According to r2SCAN+rVV10, H9Si3N [P-1] has an enthalpy of formation of -0.16 eV atom⁻¹.